Computed values

Formula & Symmetry & Case & Method & Remark & Isotropic part of the ⁵¹V A tensor [MHz] & Axial anisotropy (A$_∥$ − A$_{iso}$)/2 of the ⁵¹V hyperfine tensor [MHz] \\
\hline
4H-carborundum & No. 186 & C-site vacancy neighboring vanadium incorporated on the Si sublattice, 4H polytype, charge 0, spin 1/2, on the hexagonal site of C and the hexagonal site of Si, about Cs symmetry, nucleus: V with 3 C at 2.05 Å, part of the defect and with the most spin & PBEsol on HSE06 geometries & transition-metal guests' couplings missed their lab check; the orbital term is left out, and may be large & -50.1 & -50.8 \\